Calculated properties

formula; symmetry; case; method; remark; result
V2AlC; P63/mmc; Fe migration by the vacancy mechanism, on Al's site, paired with a vacancy of Al; RPBE on r2SCAN geometries; "the same calculation in r2SCAN missed its lab check; diffusion in real samples may be far faster"; equilibrium-vacancy diffusion activation energy with μ_Al set to bulk Al 3.60 eV
amorphous InGaZnO_x (In/Ga/Zn molar ratio 1/3/2); -; "Zn atom (bonded to 4 O; 3.07 Å from the defect) at an O vacancy (charge +2; the missing O was bonded to 1 In, 2 Ga and 1 Zn; nearest metals In at 2.1 Å, Zn at 2.3 Å, Ga at 2.4 Å, Ga at 2.4 Å and In at 2.8 Å)"; r²SCAN; "such values missed their lab check; a learned potential made the glass"; "⁶⁷Zn C_Q 19.1 MHz; electric field gradient asymmetry parameter 0.77"
formation of Cu(SiCl2I) from CuI and SiCl2 via gas-phase insertion; -; -; transition-state theory with Eckart tunneling on CCSD(T)//ωB97X-D3(BJ); "the same calculation in ωB97M-V missed its lab check on rates; in ωB97M-V at 300 °C it's limited by collisions, so only an upper bound; overstated, as the saddle lies below the reactants; may be far slower at low pressure; its basis overbinds saddles with such heavy atoms, so the barrier is probably too low"; "log10 of the bimolecular rate constant in cm³/(molecule·s) at 100 °C (high-pressure limit) -9.6; log10 of the bimolecular rate constant in cm³/(molecule·s) at 200 °C (high-pressure limit) -9.5; log10 of the bimolecular rate constant in cm³/(molecule·s) at 300 °C (high-pressure limit) -9.5; log10 of the bimolecular rate constant in cm³/(molecule·s) at 400 °C (high-pressure limit) -9.4"
HfZrO4; Pc, No. 7; complex of titanium on the hafnium site and nitrogen on the oxygen site, polar orthorhombic phase, Hf and Zr in alternate (001) planes, charge +3, at a 3-fold site of O, C1 symmetry, atom: the defect's N, with 2 O, 1 Ti and 1 Hf as neighbours; r²SCAN; -; "Einstein wavenumber ν̃_E in the stiffest direction with the remaining atoms held fixed 779 cm^-1; ν̃_E (intermediate-stiffness axis, all other atoms fixed) 593 cm^-1; Einstein wavenumber along the softest principal axis (all other atoms fixed) 573 cm^-1"
a Si dangling bond (backed by two N and one O) near the interface of Si4O5N2 on Si(001); -; 1.9 Å into the amorphous Si4O5N2 from interface 1, total charge 0, reaction: Si• + HF → Si-F + H; LC-ωPBE; "one path at one site in one model; the bonds that change differ from those named; may include a change elsewhere in the stack; not checked against measurements"; reaction energy ΔEr with non-interacting reactants and non-interacting products -0.87 eV
HBr adsorbed on bare tetragonal SrTiO3(001), SrO-ended; -; coverage 0.83 per nm², intact; r2SCAN+rVV10; "the real surface's reconstruction is left out; at best metastable, as a reacted form is lower in r2SCAN+rVV10"; "substrate deformation energy E_def,sub 0.01 eV; energy cost of distorting the adsorbate from its free geometry to its adsorbed geometry 0.01 eV; adsorbate-surface interaction energy relative to the deformed fragments -0.45 eV; Ec^nl contribution to E_ads -0.13 eV; change in vibrational zero-point energy (ZPE) due to adsorption 0.05 eV; maximum harmonic frequency of the adsorbate 2407 cm^-1"
MoO2(ads) → MoO(ads) + O(ads) on Mo3Si(110) (Si termination, Si precoverage 14.8 nm⁻²); -; slab cell with a surface area of 1.35 nm²; harmonic transition-state theory on RPBE//rev-vdW-DF2; "the surface itself rearranges; a ligand has nearly left the adsorbed molecule; the layer has a lower arrangement that the search missed; the saddle has no imaginary mode on a rigid slab; a lower path, on which other bonds change too, may exist; the barrier may be too low, as DFT didn't follow the whole path"; "decadic logarithm of the forward rate coefficient in s⁻¹ at 200 °C 9.7; decadic logarithm of the forward rate coefficient in s⁻¹ at 300 °C 10.2; decadic logarithm of the forward rate coefficient in s⁻¹ at 400 °C 10.6"
elementary reaction MoO2Br2* → MoOBr2* + O* on Si-terminated MoSi2(112) (tetragonal phase) at a preadsorbed Si coverage of 16.9 nm⁻²; -; slab cell with a surface area of 1.24 nm²; RPBE//rev-vdW-DF2; "the surface itself rearranges; the layer rearranges into a lower form than its reference; the layer has a lower arrangement that the search missed; the barrier may be too high, as the path starts above the reactants' lowest state; counts from the reactant's rearranged layer; the top may be too high, as its layer is in a higher form than the reactant's"; intrinsic activation energy of the surface step, from the adsorbed reactant 0.68 eV